DFT results

| Compound | Space group | Case | Theory | Remark | ⁹¹Zr anisotropic hyperfine coupling constant b (A∥ = a + 2b) [MHz] |
|---|---|---|---|---|---|
| m-zirconium dioxide | - | N-on-O substitution, charge 0, spin 1/2, on the O site with 3 Zr at a mean 2.09 Å, about C1 symmetry, nucleus: Zr with 6 O at 2.04 to 2.27 Å and 1 N at 2.20 Å, 2.2 Å from the atom with the most spin | DFT-HSE06 | this charge is never the stable one; the isotropic part lacks core polarization | 0.56 |
| HfZrO4 | Pc | C on O's site next to a vacancy of O, polar orthorhombic phase, Hf and Zr in alternate (001) planes, charge +1, spin 1/2, on the O site with 2 Hf and 2 Zr at a mean 2.19 Å and the O site with 2 Hf and 2 Zr at a mean 2.19 Å, about C1 symmetry, nucleus: Zr with 6 O at 2.06 to 2.37 Å and 1 C at 2.45 Å, 2.45 Å from the atom with the most spin | PBEsol on HSE06 geometries | this charge is never the stable one; the isotropic part lacks core polarization | -7.35 |